- ScNb2O6 [P21]: MACE-MPA-0 (machine-learned potential) energy relative to the P21/c ordering 0.556 meV/atom
- SnGeSe2 [P21/m]: PBEsol (remark: doubtful: it includes the strain energy of another functional's geometry) energy relative to the P21/c ordering 8.804 meV/atom
- Hf2IrPdSi2 [No. 26]: HSE06 (remark: doubtful: it includes the strain energy of another functional's geometry) energy relative to the P21/c ordering 16.87 meV/atom
- FePdSe4 [No. 148]: r2SCAN+rVV10 (remark: doubtful: it includes the strain energy of another functional's geometry) energy relative to the P21/c ordering 16.61 meV/atom